First-principles data

OFR2 gives oxygen substituting for nitrogen in trigonal scandium zirconium nitride (ScZrN) in P3m1 (1/9 substitution) a N(E) within ~0.4 eV of E_F of 0.753 states/eV per atom.